Computed values

With DFT (r2SCAN), we obtain for the (10-10) surface of HfOsAs in P-62m (22.5 Å film) a D(E) averaged from about 0.2 eV below to about 0.2 eV above EF of 0.448 states/eV per atom.
With hybrid DFT (HSE06), we obtain for neutral O in an interstitial position in NiV8 in I4/mmm (supercell of 27 atoms, under vanadium-rich conditions) (remark: doubtful: it includes the strain energy of another functional's geometry) a formation energy E_f of -3.97 eV.
With r2SCAN+rVV10, we obtain for a neutral W-on-Te antisite defect (site 6 of 7) in V3WSeTe7 in R3m (36-atom cell, μi = μi(pure element)) a formation energy E_f of 4.10 eV.
With PBEsol+DMFT, we obtain for a neutral V vacancy in Mg3VRh4 in P4/mmm (32-atom cell) a highest long-lived on-site d-electron moment in the paramagnetic (PM) phase of 0.219 Bohr magnetons and a maximum instantaneous local moment of a d shell of 1.839 Bohr magnetons.
Calculations on the (100) surface of In2SeS in P2/m (18.5 Å film) with hybrid DFT (HSE06) yield a theoretical bandgap energy of 0.00 eV.
With rVV10, we obtain for a neutral Pt vacancy defect (site 2 of 3) in Pt5Se8Te2 in P-3m1 (45-atom cell, μi = μi(pure element)) a formation energy E_f of 1.78 eV.
With vdW-DF2, we obtain for an atomically thin sheet of GaInSSe2 in R3m (1-layer) (remark: doubtful) a conduction band minimum below the vacuum level of 5.23 eV.
With DFT-LDA, we obtain for WMoS3Te in R3m a theoretical largest spacing between adjacent energy levels near the Fermi level of 0.428 eV and a theoretical energy gap between occupied and unoccupied states of 0.428 eV.
Calculations on Zn substituting for Ti (3-fold site) in Ti8C5 in R-3m (1 out of 16) with HSE12 yield a D(E) averaged from about 0.4 eV below to about 0.4 eV above EF of 0.309 states/eV per atom.
With PET-OMAD-S (machine-learned potential), we obtain for Ga2AlCuIr4 in Amm2 an incompressibility of 228 GPa.
With DFT (r2SCAN), we obtain for neutral Li in an interstitial position in YNaO2 in C2/c (cell size N_atoms = 32) a maximum host-atom displacement Δr_max of 0.566 angstrom.
Calculations on a neutral Sn vacancy defect in Sn2ZnMg3O8 in Imm2 (cell size N_atoms = 28) with hybrid DFT (HSE06) yield a total spin magnetic moment of the cell of 4 Bohr magnetons and a maximum site-projected spin moment of 0.824 Bohr magnetons.
Calculations on a neutral Cu-on-P antisite defect in CuSrP in P-6m2 (cell size N_atoms = 24) with MS-PBEl yield a D(E) averaged from about 0.4 eV below to about 0.4 eV above EF of 0.327 states/eV per atom.
With hybrid DFT (HSE06), we obtain for a neutral Au vacancy defect (next to 8 Au and 6 Mg) in SnAu4Mg2 in C2/m (cell size N_atoms = 42) a D(E) averaged from about 0.4 eV below to about 0.4 eV above EF of 0.256 states/eV per atom.
With hybrid DFT (HSE06), we obtain for the (010) NbTaGe4 surface in C2/m (10.1 Å thick film) an electron work function of 4.54 eV.
Calculations on Hg2GeTe4 in Fmm2 with AM05 yield a CBM effective mass of 0.10 mₑ.
Calculations on Bi substituting for S in InAgMg2S4 in I-42m (dopant: Bi, 12.5%) with hybrid DFT (HSE06) (remark: doubtful: a hybrid seldom loses a moment, so this one has probably kept a false state from its start) yield a theoretical largest spacing between adjacent energy levels near the Fermi level of 0.883 eV, a theoretical energy gap between occupied and unoccupied states of 0.000 eV, a total spin magnetic moment of the cell of 0.000 Bohr magnetons and a maximum site-projected spin moment of 0.000 Bohr magnetons.
With rVV10, we obtain for Pt substituting for Sb (site 1 of 2) in trigonal GeSb4Te7 (1 out of 16) (remark: doubtful) a total spin magnetic moment of the cell of 0.487 Bohr magnetons and a maximum site-projected spin moment of 0.099 Bohr magnetons.
With r2SCAN+D3(BJ), we obtain for ZrS2 in R-3m a CBM effective mass of 0.58 mₑ.
With MACE-MPA-0 (machine-learned potential), we obtain for CuCaAs in I41md a formation energy of -0.77 eV/atom.
Calculations on the (100) HgAg2SI2 surface in Cmc21 (20.3 Å thick film) with vdW-DF3-opt2 yield a conduction band minimum below the vacuum level of 4.71 eV.
With hybrid DFT (HSE06), we obtain for RuNb2 in P-3m1 a D(E) averaged from about 0.4 eV below to about 0.4 eV above EF of 0.333 states/eV per atom.
Calculations on the (101) Ga4Mn2Y surface in I4/mmm (4.0 Å thick film) with DFT (PBEsol) yield an electron work function of 4.64 eV.
With DFT-LDA, we obtain for a neutral Zr interstitial in Zr4AlC3 in P63/mmc (48-atom cell, from the pure elements) (remark: doubtful: it includes the strain energy of another functional's geometry) a formation energy E_f of -0.38 eV.
Calculations on Rh5Ru7 in P3m1 with OFR2 yield a D(E) averaged from about 0.4 eV below to about 0.4 eV above EF of 1.041 states/eV per atom.
With hybrid DFT (HSE06), we obtain for Li substituting for Cu in AlCuTe2 in I-42d (1 out of 8) (remark: doubtful: it includes the strain energy of another functional's geometry) a ΔE_sub of -1.30 eV.
With DFT (PBEsol), we obtain for GaNiZr4 in P4/mcc a lowest optical phonon frequency at Γ (imaginary shown as negative) of 91.67 cm^-1.
Calculations on Au substituting for Sn in Sn2ZrF8 in C2/m (1 in 6) with BEEF-vdW yield a total spin magnetic moment of the cell of 1 Bohr magnetons and a maximum site-projected spin moment of 0.406 Bohr magnetons.
Calculations on In substituting for Zn (site 1 of 4) in Cd2Zn4S3Se3 in Pm (1 in 8) with SevenNet-l3i5+D3(BJ) (machine-learned potential) yield a ΔE_sub of 0.42 eV.
With DFT (PBEsol), we obtain for Sr substituting for Ca (site 3 of 3) in CaGeO3 wollastonite in P-1 (1 in 6) a ΔE_sub of 0.17 eV.
Calculations on the (10-10) SnZrHf surface in P-62m (6.7 Å thick film) with DFT (PBEsol) yield a theoretical bandgap energy of 0.00 eV.
Calculations on Ge4Sn4SeSTe6 in I4mm with hybrid DFT (HSE06) yield a theoretical bandgap energy of 0.54 eV.